Computed values

1. Ga5Pt2Sc5 in #12: r²SCAN DOS at the Fermi level 0.48 per eV per atom
2. InAu4Sb in #13: r²SCAN DOS at the Fermi level 0.34 per eV per atom
3. ScZrNi2Al4 in Amm2: r²SCAN DOS at the Fermi level 0.24 per eV per atom
4. Ni20V3B6 in #225: r²SCAN DOS at the Fermi level 0.72 per eV per atom
5. NiCo2La4 in #122: r²SCAN DOS at the Fermi level 0.33 per eV per atom
6. Zn4Ag3 in #139: r²SCAN DOS at the Fermi level 0.24 per eV per atom
7. Zn5RhNi4 in #123: r²SCAN DOS at the Fermi level 0.38 per eV per atom
8. GaSrGe3 in #11: r²SCAN DOS at the Fermi level 0.30 per eV per atom
9. Au8Pd2Sc in #12: r²SCAN DOS at the Fermi level 0.39 per eV per atom
10. Ti3Ru4Al in R-3m: r²SCAN DOS at the Fermi level 0.50 per eV per atom
11. TlCrOsO6 in P312: r²SCAN DOS at the Fermi level 0.33 per eV per atom
12. Ga9Ni2Ca3 in #71: r²SCAN DOS at the Fermi level 0.35 per eV per atom
13. Mg2Cu3Al in P63/mmc: r²SCAN DOS at the Fermi level 0.27 per eV per atom
14. Hf5ScC6 in #12: r²SCAN DOS at the Fermi level 0.23 per eV per atom
15. Al9Co3Y2 in #63: r²SCAN DOS at the Fermi level 0.41 per eV per atom
16. InPd2 in #12: r²SCAN DOS at the Fermi level 0.26 per eV per atom
17. Y4GePS2 in #10: r²SCAN DOS at the Fermi level 0.21 per eV per atom
18. IrRhSr2N2 in #47: r²SCAN DOS at the Fermi level 0.31 per eV per atom
19. Ni6GaAl3 in P21/m: r²SCAN DOS at the Fermi level 0.53 per eV per atom
20. Sr2AuZn4Ga3 in P-4m2: r²SCAN DOS at the Fermi level 0.48 per eV per atom
21. Ni5Sb in #67: r²SCAN DOS at the Fermi level 1.11 per eV per atom
22. RuCl2F5 in P-1: r²SCAN+rVV10 DOS at the Fermi level 0.32 per eV per atom
23. TiNiSn in Pnma: r²SCAN DOS at the Fermi level 0.69 per eV per atom
24. Al5SrBa4Ge in #187: r²SCAN DOS at the Fermi level 0.25 per eV per atom
25. Ta2AuS6 in #12: r²SCAN+rVV10 DOS at the Fermi level 0.24 per eV per atom
26. Ir6Ni2Co3 in #2: r²SCAN DOS at the Fermi level 0.90 per eV per atom
27. IrMgLaGe2 in #119: r²SCAN DOS at the Fermi level 0.37 per eV per atom
28. Ga9Pt2Sc3 in #71: r²SCAN DOS at the Fermi level 0.32 per eV per atom
29. Sr3Pd2Ge3 in Cmcm: r²SCAN DOS at the Fermi level 0.70 per eV per atom
30. Al12Cu6Ba in #166: r²SCAN DOS at the Fermi level 0.27 per eV per atom
31. V6AgO15 in #2: r²SCAN+U DOS at the Fermi level 0.091 per eV per atom
32. Cu2YGe2 in #139: r²SCAN DOS at the Fermi level 0.22 per eV per atom